Compound & Case & Functional & d$_{min}$(Cs–S) [Å] & E$_{def}$(sheet) [eV] \\
\hline
single Cs atom on freestanding monolayer 1H-MoS$_{2}$ with a top-and-bottom S pair both substituted by O & at the highest point of the minimum-energy path through the sheet & r²SCAN+rVV10 & 3.09 & 8.82 \\